Computed values

Within r²SCAN+rVV10//rev-vdW-DF2, SiCl3CH3* dissociation to SiCl2CH3* + Cl* at the (110) surface of tungsten (remark: the same calculation in rev-vdW-DF2 missed its lab check) is found to have a reaction barrier measured from the adsorbed reactant of 0.16 eV and a TS energy vs. gas-phase reactant of -0.62 eV.